{"formula": "monoclinic Ti₃NbAl₄", "sg": "#6", "xc": "DFT-PBEsol", "density of states within about 0.2 eV of the Fermi level [states/eV per atom]": 0.651}
{"formula": "trigonal CdZnSeTe", "sg": "#156", "case": "-3% (0001) biaxial strain", "xc": "r²SCAN+D3(BJ)+SOC", "energy relative to the unstrained cell [meV/atom]": 14.94, "mean in-plane stress, positive in tension [GPa]": -2.939}
{"formula": "tetragonal Y₂Pd₂O₅", "sg": "#84", "xc": "DFT-PBEsol", "elastic constant C33 [GPa]": 334.0, "elastic constant C44 [GPa]": 34.68, "highest zone-centre vibration of the computed cell [cm⁻¹]": 609.2, "Poisson's ratio (Hill average)": 0.355, "longitudinal speed of sound in a polycrystal [km/s]": 5.651, "transverse speed of sound in a polycrystal [km/s]": 2.680}
{"formula": "CsLuRuH6", "sg": "F-43m", "xc": "DFT-r2SCAN", "remark": "without LO-TO splitting", "highest zone-center phonon frequency [cm-1]": 1753}
{"formula": "hexagonal NbMoS₂Se₂", "sg": "#187", "xc": "RPA@r²SCAN", "formation energy [eV/atom]": -0.99}
{"formula": "tetragonal HfTi₅Fe₄Ni₂", "sg": "#139", "xc": "PET-OMat-S (machine-learned potential)", "transverse speed of sound in a polycrystal [km/s]": 2.701, "elastic Debye temperature [K]": 378.6}
{"formula": "Zr3O2S", "sg": "P63/mmc", "xc": "MACE-MPA-0 (machine-learned potential)", "remark": "without LO-TO splitting", "highest zone-center phonon frequency [cm-1]": 343}
{"formula": "BaLaZn2Si2", "sg": "P-3m1", "xc": "SevenNet-l3i5 (machine-learned potential)", "lowest optical phonon at the zone centre (negative if imaginary) [cm⁻¹]": 56.01}